When ZrNbB2 (C2) is calculated with DFT-PBEsol, the D(E) averaged from about 0.4 eV below to about 0.4 eV above EF is 0.438 states/eV per atom. We ran SOGGA on a niobium-on-tantalum substitution (Nb(Ta)) in TaSnPtS6 (P1, No. 1) (1 in 4) (remark: doubtful: it includes the strain energy of another functional's geometry) and found that its substitution energy E_sub is -0.63 eV.